w-aluminum nitride, vanadium-for-aluminum substitution, charge 0, spin 1, about C3v symmetry, nucleus: V with 4 N at 1.96 to 2.01 Å, part of the defect and with the most spin by DD-PBE0 on HSE06 geometries (remark: not checked against measurements) -> ⁵¹V nuclear quadrupole coupling constant (NQCC) -0.12 MHz